Simulation summary

formula	space group	system	method	remark	resonant phonon-scattering frequency [THz]
wurtzite AlN	P63mc	Zn on Al's site, charge -1	HSE06 (partly with r2SCAN force constants) + T-matrix	not checked against measurements; the defect's scattering is probably a little low; a weak resonance can come from the cell's size	4.8
3C-SiC	F-43m	Cd on Si's site, charge +1, 3 unpaired electrons	HSE06 (partly with r2SCAN force constants) + T-matrix	not checked against measurements; the defect's scattering is probably a little low; a weak resonance can come from the cell's size; leaves out scattering by the defect's spin or reorientation; from a small supercell, whose images affect the defect strongly	3.8